| Formula | Space group | Functional | low-frequency dielectric constant |
|---|---|---|---|
| monoclinic ZnSc₃InGa₄TiO₁₅ | C2 | r2SCAN meta-GGA | 22 |
| orthorhombic ScHfTaO₆ | Pbcn | HSE06 hybrid DFT | 21 |